DFT results

Task: estimate the DFT (LDA) result for an isolated sheet of monoclinic PtSSe in No. 12 (2L).
Answer: VBM depth below vacuum 5.58 eV

Task: estimate the DFT (LDA) result for the (101) surface of tetragonal chromium ruthenium silicide (CrRu5Si4) in No. 123 (8.5-Å-thick slab) (remark: not the ground state; doubtful).
Answer: spin polarization near the Fermi level 16.31 %